Calculated properties

When Ag2Sr8Zn (C2/m) is calculated with DFT-r2SCAN, the net magnetization is 0.00 Bohr magnetons per atom.
We ran DFT-r2SCAN on CrP2RuSr (I-4m2) and found that its net magnetization is 0.00 Bohr magnetons per atom.
We ran DFT-r2SCAN on La2MnNi2 (Immm) and found that its net magnetization is 0.00 Bohr magnetons per atom.
When CoCuInSc (F-43m) is calculated with DFT-r2SCAN, the net magnetization is 0.00 Bohr magnetons per atom.
We ran DFT-r2SCAN on NpO6TlW (C2/m) and found that its net magnetization is 0.22 Bohr magnetons per atom.
When Li3O8P2V (P-1) is calculated with r²SCAN+U, the net magnetization is 0.00 Bohr magnetons per atom.
When EuNa2O3 (C2/c) is calculated with DFT-r2SCAN, the net magnetization is 0.83 Bohr magnetons per atom.
When CuC10N3H9Cl2 (C2) is calculated with r²SCAN+rVV10, the net magnetization is 0.04 Bohr magnetons per atom.
We ran DFT-r2SCAN on CoIrKSe3 (P21/m) and found that its net magnetization is 0.00 Bohr magnetons per atom.
We ran DFT-r2SCAN on FeMnSiTi (F-43m) and found that its net magnetization is 0.25 Bohr magnetons per atom.
We ran r²SCAN+rVV10 on CeCsTe6Th (Amm2) and found that its net magnetization is 0.06 Bohr magnetons per atom.
When F12K6Pt (R-3) is calculated with DFT-r2SCAN, the net magnetization is 0.11 Bohr magnetons per atom.